Simulation summary

compound & symmetry & case & theory & change in relaxation volume upon pair formation [Å3] & maximum displacement d$_{max}$ of the host atoms [angstrom] & q$_{Bader}$(W) [e] & closest W-Cu contact [angstrom] & off-center displacement of W [angstrom] & q$_{Bader}$(O) [e] \\
\hline
Cu & Fm-3m & W-O pair (W on Cu's site and interstitial O), 108-site supercell, 1.90 Å apart, sharing 4 host neighbours, O beside 5 Cu & DFT-r2SCAN & 0.4 & 0.24 & 0.86 & 2.54 & 0.09 & -1.15 \\